Computed values

sapphire (aluminium oxide), N-C pair (N_O–C_Al), charge state -2
functional: DFT-r2SCAN
Bader charge of one Al atom 3.7 Å from the defect center: 2.51 e
Bader charge of one O atom 5.1 Å from the defect center: -1.67 e